* hexagonal BaS (barium sulfide) in P6_3/mmc, (11-20) facet, 4.4 Å film: PBE electron affinity (EA) 2.23 eV; vs expt.: BaS (cubic, Fm-3m): electron affinity = 0.84 eV (800 K)
* rhombohedral Si9C in R3m, neutral Si vacancy (site 3 of 9), 40-atom cell: GFN1-xTB (tight binding) density of states N(E) averaged over approximately E_F ± 0.4 eV 0.137 states/eV per atom